{"compound": "AgCsKSb", "space_group": "P2₁/m, monoclinic", "system": "substitutional bismuth on the antimony site (Bi_Sb), 1 in 8", "method": "DFT (r2SCAN)", "theoretical widest gap in the density of states around EF [eV]": 1.239, "theoretical HOMO-LUMO gap [eV]": 1.239}
{"compound": "CrHfN₃Ta", "space_group": "C2/m, monoclinic", "method": "DFT (r2SCAN)", "net magnetic moment μ [μB/atom]": 0.42}
{"compound": "Ca₃CuPt₃", "space_group": "Cmcm, orthorhombic", "system": "neutral interstitial carbon atom (Cᵢ), 42-atom cell", "method": "DFT-PBEsol", "near-Fermi-level density of states (DOS, window half-width ≈ 0.4 eV) [states/eV per atom]": 0.407}
{"compound": "TaFeGe", "space_group": "Pnma", "system": "(010) surface, 5.7 Å film", "method": "PBEsol+DMFT", "theoretical energy band gap [eV]": 0.00}
{"compound": "AsBaGe(112̄0) surface", "space_group": "P6̄m2, hexagonal", "system": "13.7 Å film", "method": "optB88-vdW", "workfunction [eV]": 3.41}
{"compound": "SbSe2", "system": "Bi substituting for Se (3-fold site) in a sheet, 1 in 48", "method": "DFT-PBEsol", "remark": "doubtful", "workfunction [eV]": 4.86}
{"compound": "Fe3Ge2", "space_group": "R-3m", "method": "DFT (r2SCAN)", "remark": "doubtful; without LO-TO splitting", "top zone-centre optical mode [1/cm]": 315}
{"compound": "Ir₂TaTi", "space_group": "P4/mmm, tetragonal", "method": "hybrid DFT (HSE06)", "near-Fermi-level density of states (DOS, window half-width ≈ 0.2 eV) [states/eV per atom]": 0.260, "average Fermi velocity [10⁵ m/s]": 6.424}
{"compound": "CGe₄", "system": "slab cut parallel to the (112̄0) plane, about 7 Å thick ({110} on the underlying cubic axes), with Si for the outermost Ge", "method": "hybrid DFT (HSE06)", "near-Fermi-level density of states (DOS, window half-width ≈ 0.2 eV) [states/eV per atom]": 0.291}
{"compound": "Al₆NbNi₃Ta₂", "space_group": "Cm, monoclinic", "system": "neutral missing aluminum atom (v_Al) (site 4 of 6), 36-atom cell, from the pure elements", "method": "DFT (LDA)", "remark": "doubtful: it includes the strain energy of another functional's geometry", "ΔEf [eV]": 2.80}
{"compound": "Ba4Ag2O", "space_group": "P21/m", "system": "neutral Ba vacancy (14-fold site), 28-atom cell, from the pure elements", "method": "hybrid DFT (HSE06)", "remark": "doubtful: it includes the strain energy of another functional's geometry", "ΔEf [eV]": 1.62}
{"compound": "AlPSe₃", "space_group": "C2/m, monoclinic", "system": "neutral missing selenium atom (v_Se) (next to 2 Al and 1 P), 30-atom cell", "method": "r²SCAN+D3(BJ)", "remark": "doubtful: the moment doesn't fit the electron count, so bands are partly filled on this k-mesh", "total spin magnetic moment of the cell [Bohr magnetons]": 1, "max. atomic spin moment ms [Bohr magnetons]": 0.404}